formula	space group	case	theory	H − H(Cmc21) [meV/atom]
AsSe	C2/c	at 4.5 GPa	r2SCAN+D3(BJ)	-142.6